crystal; case; method; remark; Gibbs free energy of association of the separated reactants into the reactant complex at 25 °C [kJ/mol]; free energy of the Si–F bond-forming transition state TS1 relative to the isolated reactants at 25 °C [kJ/mol]; ΔG(INT1, adduct) at 25 °C relative to separated reactants [kJ/mol]; ΔG‡ of TS2 (Si–Si scission, 25 °C) measured from the separated reactants [kJ/mol]; ΔG of the second intermediate vs. separated reactants (bond broken, new group bound to the center, 25 °C) [kJ/mol]; relative Gibbs energy of the third transition state (hydrogen transfer, 25 °C, separated reactants = 0) [kJ/mol]
the aqueous cleavage of the Si-Si bond of Si(SiH3)(OH)2-SiH3 (a cluster model of silicon) by F⁻; 3 further explicit waters, etchant at 1 mol/L, associative path; LC-ωPBE-D3(BJ)/SMD//B3LYP-D4; this method missed its lab check; 21.0; 47.4; 34.9; 67.0; 45.9; 45.4